When an isolated sheet of Cr₂Te₂BrI (space group Pmm2) (1 layer) is calculated with HISS, the max. atomic spin moment ms is 3.387 Bohr magnetons.
When an isolated sheet of GdTe₃ (space group Cmcm) (2 layers) is calculated with r²SCAN+D3(BJ), the max. atomic spin moment ms is 6.791 Bohr magnetons.